Calculated properties

| formula | space group | case | functional | remark | result |
|---|---|---|---|---|---|
| tetragonal HfSc3Ta4Ga4 | I4mm | -4.5% uniaxial strain along [100] | DFT-PBEsol | - | electronic DOS in a window of about ±0.4 eV centered on the Fermi energy 0.782 states/eV per atom; axial stress under uniaxial loading (tensile positive) -12.71 GPa |
| wolframite InTaO4 | P2/c | - | DFT (LDA) | - | formation energy per atom -2.73 eV atom⁻¹ |
| tetragonal CaCdF4 | I41/amd | - | SevenNet-0 (machine-learned potential) | - | minimum optical phonon frequency ω_min at the Γ point (imaginary modes negative) -35.68 cm⁻¹ |
| monoclinic Cd4SSe3 | Pm | - | DFT-HSE06 | - | V/N 28.1 Å³/atom |
| hexagonal SrPt3Cu2 | P6/mmm | - | DFT-HSE06 | doubtful | electronic DOS in a window of about ±0.2 eV centered on the Fermi energy 0.235 states/eV per atom |
| orthorhombic Li2SnS3 | Imm2 | - | DFT-PBEsol | - | static dielectric constant κ 7.8 |
| RaZrO3 | Pm-3m | - | DFT-PBEsol | doubtful: two programs disagree under PBEsol | formation energy per atom -3.31 eV atom⁻¹ |
| tetragonal TiCo2Al2 | I4/mmm | at 2 GPa | DFT-HSE06 | doubtful: it relaxed to a cell whose proportions differ from the given one's by over 8%; without LO-TO splitting | top zone-centre optical mode 317 cm⁻¹ |